Task: estimate the DFT-r2SCAN result for Sc4CoIr2 (R-3m).
Answer: shear elastic modulus 47.5 GPa, elastic modulus (E) 125 GPa, Poisson ratio (ν) 0.32, theoretical density 8.07 g/cm³, bulk modulus −V(∂P/∂V) 117 GPa and universal anisotropy index (5G_V/G_R + K_V/K_R − 6) 0.52

Q: What does DFT-r2SCAN give for Ge₂N₆Sr₅ (C2/c)?
A: The shear elastic modulus is 36.0 GPa, the elastic modulus (E) is 94.2 GPa, the Poisson ratio (ν) is 0.31, the theoretical density is 4.88 g/cm³, the bulk modulus −V(∂P/∂V) is 80.4 GPa and the universal anisotropy index (5G_V/G_R + K_V/K_R − 6) is 1.1.